[PBEsol+DMFT] FeCo4Pd in P3m1: largest lasting moment of a d shell in the paramagnet = 1.604 μB, largest instantaneous moment of a d shell = 2.332 μB, mass enhancement of the quasiparticles = 2.611
[PBEsol+DMFT] ZnRh2In in Fm-3m: largest lasting moment of a d shell in the paramagnet = 0.038 μB, largest instantaneous moment of a d shell = 1.113 μB, mass enhancement of the quasiparticles = 1.145
[PBEsol+DMFT] LiNbO2 in P63/mmc, +2% biaxial strain in the (10-10) plane: largest lasting moment of a d shell in the paramagnet = 0.032 μB, largest instantaneous moment of a d shell = 1.512 μB
[PBEsol+DMFT] LaRu2Si2N in I4/mmm: largest lasting moment of a d shell in the paramagnet = 0.060 μB, largest instantaneous moment of a d shell = 1.421 μB, mass enhancement of the quasiparticles = 1.108
[PBEsol+DMFT] ZrRu2Si in Fm-3m, uniaxially strained by -1% along [001]: largest lasting moment of a d shell in the paramagnet = 0.049 μB, largest instantaneous moment of a d shell = 1.435 μB
[PBEsol+DMFT] bcc Mo: largest lasting moment of a d shell in the paramagnet = 0.000 μB, largest instantaneous moment of a d shell = 1.749 μB, mass enhancement of the quasiparticles = 1.102
[PBEsol+DMFT] MgTi3N in Pm-3m: largest lasting moment of a d shell in the paramagnet = 0.170 μB, largest instantaneous moment of a d shell = 1.654 μB, mass enhancement of the quasiparticles = 1.272
[PBEsol+DMFT] VSi in P213: largest lasting moment of a d shell in the paramagnet = 0.160 μB, largest instantaneous moment of a d shell = 1.870 μB, mass enhancement of the quasiparticles = 1.244
[PBEsol+DMFT] TiPt3S3Se5 in Pm: largest lasting moment of a d shell in the paramagnet = 0.053 μB, largest instantaneous moment of a d shell = 1.457 μB
[PBEsol+DMFT] CsKBaMnBr6 in P3m1: largest lasting moment of a d shell in the paramagnet = 4.876 μB, largest instantaneous moment of a d shell = 4.888 μB
[PBEsol+DMFT] MoWTe4 in P-6m2, 1/1 superlattice: largest lasting moment of a d shell in the paramagnet = 0.000 μB, largest instantaneous moment of a d shell = 1.784 μB
[PBEsol+DMFT] TiReSeTe3 in P3m1: largest lasting moment of a d shell in the paramagnet = 0.139 μB, largest instantaneous moment of a d shell = 1.559 μB, mass enhancement of the quasiparticles = 1.062